rhombohedral Mg$_{2}$SnSiO$_{6}$ (space group R3) by CAM-B3LYP (remark: doubtful: it includes the strain energy of another functional's geometry) -> energy of mixing from MgSiO3 and MgSnO3 in the R-3 structure 38.63 meV/atom